First-principles data

CsMo3S3 (P63/m, hexagonal), Ru_Mo, 1-in-12 replacement by PBEsol -> length of lattice vector a 9.236 Å, c-axis length 4.392 Å, avg. dopant–NN distance (10 neighbors) 2.596 Å, per-atom volume change ΔV/V0 -0.499 %